DFT results

| crystal | space group | case | theory | remark | result |
|---|---|---|---|---|---|
| monoclinic hafnia | P21/c, monoclinic | defect pair of a tin atom occupying a hafnium lattice site and a silicon atom occupying a hafnium lattice site (SnHf–SiHf), charge -1, spin 1/2, about C1 symmetry, nucleus: O with 3 Hf at 2.16 to 2.21 Å, 1 Sn at 2.28 Å and 1 O at 2.48 Å, 2.28 Å from the atom with the most spin | PBEsol on HSE06 geometries | this charge is never the stable one | isotropic ¹⁷O HFCC -102 MHz; uniaxial hyperfine constant b of the oxygen-17 nucleus (A∥ = a + 2b) -16.2 MHz; e²qQ/h for ¹⁷O -1.45 MHz; ∫(ρ↑ − ρ↓) dV over the atom's Voronoi cell 0.120 electrons |
| θ-aluminum oxide | - | defect pair of a nitrogen atom occupying an oxygen lattice site and a hafnium atom occupying an aluminum lattice site (NO–HfAl), charge -1, spin 1/2, on the Al site with 6 O at a mean 1.93 Å and the O site with 4 Al at a mean 1.93 Å, about Cs symmetry, nucleus: O with 3 Al at 1.78 to 1.83 Å, 3.2 Å from the atom with the most spin | DD-PBE0 on HSE06 geometries | - | isotropic ¹⁷O HFCC -106 MHz; uniaxial hyperfine constant b of the oxygen-17 nucleus (A∥ = a + 2b) -9.90 MHz; e²qQ/h for ¹⁷O 3.39 MHz; ∫(ρ↑ − ρ↓) dV over the atom's Voronoi cell 0.082 electrons |
| β-gallium(III) oxide | - | defect pair of a zinc atom occupying a gallium lattice site and an iron atom occupying a gallium lattice site (ZnGa–FeGa), charge +1, spin 3/2, on the Ga site with 4 O at a mean 1.84 Å and the Ga site with 6 O at a mean 2.00 Å, about C1 symmetry, nucleus: O with 1 Fe at 1.90 Å and 3 Ga at 1.92 to 2.17 Å, 1.9 Å from the atom with the most spin | PBEsol on HSE06 geometries | the ground state is unsure | isotropic ¹⁷O HFCC -1.80 MHz; uniaxial hyperfine constant b of the oxygen-17 nucleus (A∥ = a + 2b) 2.25 MHz; e²qQ/h for ¹⁷O -4.17 MHz; ∫(ρ↑ − ρ↓) dV over the atom's Voronoi cell -0.011 electrons |
| rutile TiO2 | P42/mnm | F on O's site next to F on O's site, charge +1, spin 1/2, about C1 symmetry, nucleus: O with 3 Ti at 1.86 to 2.04 Å, 2.04 Å from the atom with the most spin | PBEsol on HSE06 geometries | this charge is never the stable one | isotropic ¹⁷O HFCC 3.62 MHz; uniaxial hyperfine constant b of the oxygen-17 nucleus (A∥ = a + 2b) -1.66 MHz; ∫(ρ↑ − ρ↓) dV over the atom's Voronoi cell 0.010 electrons |
| zinc-blende gallium(III) arsenide | F-43m, cubic | defect pair of a tellurium atom occupying an arsenic lattice site and an oxygen atom occupying an arsenic lattice site (TeAs–OAs), charge +1, spin 1/2, about C1 symmetry, nucleus: O with 3 Ga at 1.97 to 2.02 Å, part of the defect, 3.04 Å from the atom with the most spin | r2SCAN on HSE06 geometries | this charge is never the stable one; in a test radical the isotropic part was over 25% off the all-electron value | isotropic ¹⁷O HFCC -144 MHz; uniaxial hyperfine constant b of the oxygen-17 nucleus (A∥ = a + 2b) -6.18 MHz |
| antiferrodistortive STO | - | defect pair of a magnesium atom occupying a titanium lattice site and a fluorine atom occupying an oxygen lattice site (MgTi–FO), charge 0, spin 1/2, on the O site with 4 Sr and 2 Ti at a mean 2.49 Å, about C1 symmetry, nucleus: O with 2 Ti at 1.92 to 2.07 Å and 2 Sr at 2.62 to 2.72 Å, 2.57 Å from the atom with the most spin | HSE06 hybrid DFT | this charge is never the stable one; some of the distortion may be the host's own | isotropic ¹⁷O HFCC -19.3 MHz; uniaxial hyperfine constant b of the oxygen-17 nucleus (A∥ = a + 2b) -23.7 MHz; e²qQ/h for ¹⁷O -2.68 MHz; EFG asymmetry (Vxx − Vyy)/Vzz 0.58; ∫(ρ↑ − ρ↓) dV over the atom's Voronoi cell 0.142 electrons; Ns↑ − Ns↓ in the atom's PAW sphere 0.003 electrons |
| A-type lanthana | - | defect pair of a missing oxygen atom and an aluminum atom occupying a lanthanum lattice site (VO–AlLa), charge -1, spin 1/2, on the O site with 4 La at a mean 2.39 Å, about Cs symmetry, nucleus: O with 4 La at 2.33 to 2.43 Å, 2.43 Å from the atom with the most spin, mean of 2 alike | r2SCAN on HSE06 geometries | in a test radical the isotropic part was over 25% off the all-electron value | isotropic ¹⁷O HFCC -4.44 MHz; uniaxial hyperfine constant b of the oxygen-17 nucleus (A∥ = a + 2b) -3.90 MHz |
| HZO | Pc, monoclinic | defect pair of a tantalum atom occupying a hafnium lattice site and an aluminum atom occupying a zirconium lattice site (TaHf–AlZr), polar orthorhombic phase, Hf and Zr in alternate (001) planes, charge -1, spin 1/2, about C1 symmetry, nucleus: O with 1 Ta at 2.01 Å, 1 Zr at 2.14 Å and 1 Hf at 2.16 Å, 2.01 Å from the atom with the most spin | PBEsol on HSE06 geometries | - | isotropic ¹⁷O HFCC 3.57 MHz; uniaxial hyperfine constant b of the oxygen-17 nucleus (A∥ = a + 2b) -2.15 MHz; e²qQ/h for ¹⁷O 1.72 MHz; ∫(ρ↑ − ρ↓) dV over the atom's Voronoi cell 0.027 electrons |
| α-quartz SiO2 | P3221 | Mg on Si's site next to S on O's site, charge -1, spin 1/2, about C1 symmetry, nucleus: O with 2 Si at 1.61 Å, 3.04 Å from the atom with the most spin | r2SCAN on HSE06 geometries | in a test radical the isotropic part was over 25% off the all-electron value | isotropic ¹⁷O HFCC -5.29 MHz; uniaxial hyperfine constant b of the oxygen-17 nucleus (A∥ = a + 2b) -4.58 MHz |
| zircon-type hafnium orthosilicate | - | defect pair of a missing oxygen atom and a silicon-on-hafnium antisite defect (VO–SiHf), charge +1, spin 1/2, about Cs symmetry, nucleus: O with 1 Si at 1.63 Å and 2 Hf at 2.09 to 2.31 Å, 3.27 Å from the atom with the most spin, mean of 2 alike | PBEsol on HSE06 geometries | this charge is never the stable one | isotropic ¹⁷O HFCC -3.35 MHz; uniaxial hyperfine constant b of the oxygen-17 nucleus (A∥ = a + 2b) -1.60 MHz; ∫(ρ↑ − ρ↓) dV over the atom's Voronoi cell 0.020 electrons |
| quartz-type germania | - | defect pair of a fluorine atom occupying an oxygen lattice site and a fluorine atom occupying an oxygen lattice site (FO–FO), charge +1, spin 1/2, about C1 symmetry, nucleus: O with 2 Ge at 1.75 Å, 1.75 Å from the atom with the most spin | r2SCAN on HSE06 geometries | this charge is never the stable one; in a test radical the isotropic part was over 25% off the all-electron value | isotropic ¹⁷O HFCC -76.5 MHz; uniaxial hyperfine constant b of the oxygen-17 nucleus (A∥ = a + 2b) -13.7 MHz |
| rock-salt magnesia | - | defect pair of a scandium atom occupying a magnesium lattice site and a gallium atom occupying a magnesium lattice site (ScMg–GaMg), charge +1, spin 1/2, about C2v symmetry, nucleus: O with 4 Mg at 2.02 to 2.14 Å and 1 Sc at 2.10 Å, 2.36 Å from the atom with the most spin, mean of 2 alike | PBEsol on HSE06 geometries | this charge is never the stable one | isotropic ¹⁷O HFCC -108 MHz; uniaxial hyperfine constant b of the oxygen-17 nucleus (A∥ = a + 2b) -11.3 MHz; e²qQ/h for ¹⁷O 0.53 MHz; ∫(ρ↑ − ρ↓) dV over the atom's Voronoi cell 0.086 electrons |
| InGaZnO4 | P2/m | vacancy of O next to a vacancy of O, Ga and Zn ordered in rows, charge +1, spin 1/2, on the O site with 3 In and 1 Zn at a mean 2.12 Å and the O site with 3 In and 1 Zn at a mean 2.12 Å, about C2h symmetry, nucleus: O with 1 Zn at 1.98 Å and 3 In at 2.15 to 2.17 Å, 3.91 Å from the atom with the most spin, mean of 4 alike | DD-PBE0 on HSE06 geometries | this charge is never the stable one | isotropic ¹⁷O HFCC -9.68 MHz; uniaxial hyperfine constant b of the oxygen-17 nucleus (A∥ = a + 2b) -1.71 MHz; ∫(ρ↑ − ρ↓) dV over the atom's Voronoi cell 0.013 electrons |
| monoclinic ZrO2 | P21/c | C on O's site next to C on O's site, charge +1, spin 1/2, on the O site with 3 Zr at a mean 2.09 Å and the O site with 3 Zr at a mean 2.09 Å, about C1 symmetry, nucleus: O with 4 Zr at 2.12 to 2.31 Å, 3.69 Å from the atom with the most spin | r2SCAN on HSE06 geometries | in a test radical the isotropic part was over 25% off the all-electron value | isotropic ¹⁷O HFCC -7.34 MHz; uniaxial hyperfine constant b of the oxygen-17 nucleus (A∥ = a + 2b) -2.07 MHz |
| ZrSiO4 | I41/amd | F on O's site next to interstitial H, charge -1, spin 1/2, about C1 symmetry, nucleus: O with 1 Si at 1.61 Å and 2 Zr at 2.19 Å, 2.19 Å from the atom with the most spin, the lower in isotropic coupling's size of 2 such | r2SCAN on HSE06 geometries | in a test radical the isotropic part was over 25% off the all-electron value | isotropic ¹⁷O HFCC -2.29 MHz; uniaxial hyperfine constant b of the oxygen-17 nucleus (A∥ = a + 2b) -1.40 MHz |
| bixbyite In2O3 | Ia-3 | vanadium (V, which isn't a vacancy) on In's site, charge 0, spin 1, on the In site with 6 O at a mean 2.19 Å, about C2 symmetry, nucleus: O with 1 V at 2.07 Å and 3 In at 2.17 to 2.25 Å, 2.07 Å from the atom with the most spin, mean of 2 alike | r2SCAN on HSE06 geometries | in a test radical the isotropic part was over 25% off the all-electron value | isotropic ¹⁷O HFCC 0.36 MHz; uniaxial hyperfine constant b of the oxygen-17 nucleus (A∥ = a + 2b) 1.16 MHz |
| disilicon dinitride oxide | Cmc21, orthorhombic | vanadium atom occupying a silicon lattice site, charge 0, spin 1/2, about C1 symmetry, nucleus: O with 1 Si at 1.62 Å and 1 V at 1.75 Å, 1.75 Å from the atom with the most spin | PBEsol on HSE06 geometries | - | isotropic ¹⁷O HFCC 5.20 MHz; uniaxial hyperfine constant b of the oxygen-17 nucleus (A∥ = a + 2b) -3.07 MHz; e²qQ/h for ¹⁷O -2.74 MHz; ∫(ρ↑ − ρ↓) dV over the atom's Voronoi cell 0.011 electrons |
| h-boron nitride | P63/mmc, hexagonal | defect pair of an oxygen atom occupying a nitrogen lattice site and an oxygen atom occupying a nitrogen lattice site (ON–ON), at the measured lattice, charge +1, spin 1/2, about Cs symmetry, nucleus: O with 3 B at 1.45 to 1.56 Å, part of the defect, 1.56 Å from the atom with the most spin, mean of 2 alike | DD-PBE0 on HSE06 geometries | - | isotropic ¹⁷O HFCC -66.7 MHz; uniaxial hyperfine constant b of the oxygen-17 nucleus (A∥ = a + 2b) -6.74 MHz; e²qQ/h for ¹⁷O 5.72 MHz; ∫(ρ↑ − ρ↓) dV over the atom's Voronoi cell 0.053 electrons |